Simulation summary

formula	space group	theory	result
CdFe2Br8	C2/m	r2SCAN+U+rVV10	elastic constant (C46) -1.2 GPa
SrMgPt₂Ga₂	P3̄m1	DFT (r2SCAN)	elastic constant (C11) 171 GPa; elastic constant (C12) 81.7 GPa; elastic constant (C13) 45.0 GPa; elastic constant (C33) 104 GPa; elastic constant (C44) 25.7 GPa; elastic constant (C14) 5.9 GPa